Computed values

Formula; Space group; System; Functional; Remark; Result
an extra Zn atom in amorphous ZrSiO4; -; charge 0, mean over cells' lowest sites; r2SCAN+rVV10 on r2SCAN geometries; "not checked against measurements; a learned potential made the glass"; "dissolution energy relative to bulk Zn 1.25 eV; formation energy with μ_Zn set to the energy of an isolated Zn atom -0.43 eV"
a-InGaO (In:Ga = 2:1); -; "O atom (bonded to 2 In and 1 Ga; 3.05 Å from the defect) at an O vacancy (charge 0; the missing O was bonded to 2 In and 1 Ga; nearest metals In at 1.7 Å, Ga at 1.9 Å, In at 2.4 Å, In at 3.4 Å and In at 3.4 Å)"; r²SCAN; "not checked against measurements; a learned potential made the glass; it may ionize in a larger cell; with the core hole its sign may differ"; "initial-state O 1s binding energy relative to the average for oxygen in the defect-free film 0.23 eV; initial-state ΔBE(O 1s) vs. the same atom without the defect -0.20 eV"
bare monoclinic ZrO2(-111) substrate; -; ordered monolayer of the thiol C12H23F3S (R-SH → RS* + H*, R = 12,12,12-trifluorododecyl, H* on a surface anion); rev-vdW-DF2; "this kind of calculation missed its lab check; at one density or more, protons moved, so the layer isn't quite the equation's product"; optimal packing density in terms of energy per molecule, comparing 2.25 and 4.51 2.25 molecules/nm²
reaction MoHCp(CO)3* → MoHCp(CO)2* + CO* on Mo(110) precovered with 9.1 CO per nm²; -; supercell area of 1.75 nm²; harmonic transition-state theory on RPBE//rev-vdW-DF2; "the saddle has no imaginary mode on a rigid slab; may be too fast, as any rise to the separated fragments isn't counted"; "lg(k_fwd/s⁻¹) at 200 °C 10.8; lg(k_fwd/s⁻¹) at 300 °C 11.2; lg(k_fwd/s⁻¹) at 400 °C 11.4"
the aqueous cleavage of the Si-Si bond of SiHF-Si on an edge of a ten-atom cage cut from silicon and capped with H, as on a (100) face (a cluster model of silicon) by NH2O⁻; -; 3 further explicit waters, etchant at 1 mol/L, associative path; r2SCAN-D4/SMD//B3LYP-D4; "this method missed its lab check; another path, with a much lower barrier, may be taken instead"; "largest free energy barrier at 25 °C measured from the reactants or any preceding minimum 40.8 kJ mol⁻¹; log₁₀(k_TST/s⁻¹) per bond (25 °C, [etchant] = 1 M) 5.6"
gaseous GeH(OMe)3; -; name: trimethoxygermane; G0W0@ωB97X-D3(BJ)//ωB97X-D3(BJ); -; "vertical ionization energy from occupied level 1 (counted from the HOMO, degenerate levels as one) 10.7 eV; vertical ionization energy from occupied level 2 (counted from the HOMO, degenerate levels as one) 10.9 eV; vertical ionization energy from occupied level 3 (counted from the HOMO, degenerate levels as one) 11.6 eV; vertical ionization energy from occupied level 4 (counted from the HOMO, degenerate levels as one) 12.5 eV; vertical ionization energy from occupied level 5 (counted from the HOMO, degenerate levels as one) 13.7 eV; vertical ionization energy from occupied level 6 (counted from the HOMO, degenerate levels as one) 15.0 eV"
Ru; Fm-3m; (100) biaxial tension, equal in-plane strains, zero out-of-plane normal stress; r²SCAN; "run without spin, though a magnetic state lies lower at the highest stress; past the first instability in r2SCAN"; "Ru–Ru distance for the most elongated neighbor pair under 6% biaxial strain 2.837 Å; Ru–Ru distance for the most elongated neighbor pair under 8% biaxial strain 2.890 Å; Ru–Ru distance for the most elongated neighbor pair under 10% biaxial strain 2.944 Å; Ru–Ru distance for the most elongated neighbor pair under 11.3% biaxial strain 2.978 Å; Ru–Ru distance for the most elongated neighbor pair under 12% biaxial strain 2.997 Å; Ru–Ru distance for the most elongated neighbor pair under 12.5% biaxial strain 3.011 Å"
the reaction SiCl4* → SiCl3* + Cl* on Si-terminated NbSi2(10-12) precovered with 16.3 F per nm²; -; 1.53 nm² cell; rev-vdW-DF2; "the layer has a lower arrangement that the search missed; the barrier may be too high, as the path starts above the reactants' lowest state; the surface itself rearranges; counts from the reactant's rearranged layer; the top may be too high, as its layer is in a higher form than the reactant's; may include a further rebuilding of the surface"; "d(Si–Cl) at the transition state for the bond being cleaved 2.42 Å; absolute value of the transition-state imaginary frequency, frozen slab 68 cm^-1; transition-state net Bader charge of the adsorbate -0.24 e; ΔZPE‡ (forward) -0.01 eV"
MgO; Fm-3m; B on Mg's site next to a vacancy of O, charge +2, Cs symmetry, local vibrational mode: the 2nd highest of 4; r²SCAN; its lab check passed, but had no case like this; "harmonic frequency 1137 cm^-1; mode wavenumber in the harmonic approximation (defect B as B-10 rather than B-11) 1179 cm^-1"
a-GaZnO (Ga:Zn = 2:1); -; "O atom (of a hydroxyl; neighbours Ga at 1.95 Å (which has 5 O), Zn at 2.10 Å (4 O), Zn at 2.10 Å (5 O); H at 1.000 Å; 1.0 Å from the defect) at interstitial H (charge +1; as a hydroxyl; nearest metals Ga at 2.4 Å, Zn at 2.5 Å, Zn at 2.5 Å, Ga at 2.7 Å and Ga at 2.8 Å)"; LAK with a full core hole on r2SCAN geometries; "such values missed their lab check; a learned potential made the glass"; "O K-edge XANES onset shift (same atom, with defect minus without) 2.21 eV; O K-edge XANES centroid shift (same atom, with defect minus without) 0.89 eV"
niobium nitride (NbN); P-6m2; Sn dissolved, element-rich limits at μi = μi(pure element) or where a vacancy formation energy reaches zero, other compounds neglected; PBEsol on r2SCAN geometries; the same calculation in r2SCAN missed its lab check; "Q (V_Nb mechanism, equilibrium, Nb-rich, from the most stable site) 6.58 eV; N-rich equilibrium activation enthalpy of diffusion via V_Nb, with its most stable site as the zero of energy 3.92 eV"
4H-SiC; P63mc; Si on C's site next to interstitial F, on the hexagonal site of C, net spin 1 μB at charge 0 and 0 μB at charge -1; HISS; "one charge is never the lowest (negative U); this method missed its lab check"; "E(0/-) - E_VBM 1.42 eV; E_CBM - E(0/-) 2.26 eV"
gas-phase ion-pair formation e⁻ + TeMePh → TeMe⁻ + Ph⁺ + e⁻; -; -; ωB97M-V//ωB97X-D3(BJ); not checked against measurements; thermodynamic energy threshold E_thr at 0 K 9.10 eV
2H-MoTe2; P63/mmc; Co interstitial (Co_i); DD-RSH-CAM; -; "shortest Co–Mo bond length, q = +1 2.37 Å; shortest Co–Mo bond length, q = 0 2.39 Å; shortest Co–Mo bond length, q = -1 2.41 Å"
a shorted capacitor of polar (Pca21) ZrO2 (111) between Ru(0001) electrodes; -; 6 cation planes thick, hcp Ru strained to fit the film, abrupt single-domain model, polarization counted from cubic fluorite, with 1 O removed for each outermost cation at its top interface, at the bottom electrode; PBEsol on r2SCAN+rVV10 geometries; "the same calculation in r2SCAN+rVV10 missed its lab check; includes any change in the interface's bonding"; electron barrier change ΔΦn upon polarization switching (away from the electrode minus toward it) -0.25 eV
CoCp2 adsorbed on amorphous Al2O3 with 7.2 F per nm²; -; non-dissociative adsorption, θ = 0.90 nm⁻²; r2SCAN+rVV10; "one small patch, and a learned potential made the glass; the surface is metastable, as it has a lower form"; "adsorbate charge state from Bader charge analysis (net charge, electron gain negative) 0.09 e; adsorbate-induced shift of the vacuum level -1.42 eV; modulus of the adsorbate's Hirshfeld-projected spin magnetic moment 0.94 μ_B"